Calculated properties

Formula, Space group, Functional, Formation energy [eV per atom]
Fe4Sb3S5, "P1, No. 1", GGA-PBE, -0.34
TlCd2Se3, "P1, No. 1", r2SCAN+rVV10, -0.54